Simulation summary

CuAu-ordered GaAlAs2 (P-4m2), Ce on Ga's site, an ordered alloy
functional: DD-RSH-CAM
shortest Ce–As bond length, q = 0: 2.80 angstrom
distance of the Ce atom from the lattice site, charge 0: 0.17 angstrom